At the r2SCAN+D3(BJ)-ATM level, a neutral oxygen vacancy (3-fold site) in RbKI2O6 (space group No. 6) (30-atom simulation cell, with respect to the elemental phases) shows an energy of formation of 1.67 eV.
According to DFT-PBEsol, the (001) KSbF6 surface (space group No. 225) (9.0 Å thick layer) has an electron affinity of 4.32 eV.
At the DFT-PBEsol level, the (100) Hf2Te3 surface (space group No. 11) (13.9 Å thick layer) (remark: doubtful) shows a density of states N(E) averaged over approximately EF ± 0.2 eV of 0.431 states/eV per atom.
According to DFT-r2SCAN, the (100) Rh3Sn surface (space group No. 139) (4.0 Å thick layer) has an average nearest-neighbour interatomic distance of 2.629 Å, a slab thickness d between the centres of the outermost atoms of 2.405 Å and a shortest interatomic distance of 2.591 Å.
At the DFT-HSE06 level, the (0001) hexagonal LaBr3 surface (11.1 Å thick layer) shows an electron affinity of 2.74 eV.
According to DFT (LDA), the (110) surface of TlPbBr3 (space group Cmcm) (12.4 Å film) has a theoretical Eg^dir of 2.620 eV.
According to DFT-r2SCAN, a neutral C vacancy (site 4 of 5) in HfNb3WC5 (space group R3m) (40-atom cell, from the pure elements) has an energy of formation of -0.25 eV.
At the DFT-PBEsol level, zinc incorporated on the indium sublattice (next to 1 As and 3 Sb) in InAlAsSb (space group No. 160) (substituted fraction x = 1/8) (remark: doubtful: the moment doesn't fit the electron count, so bands are partly filled on this k-mesh) shows a net spin magnetic moment per cell of 0.532 Bohr magnetons and a largest local magnetic moment (spin contribution) of 0.046 Bohr magnetons.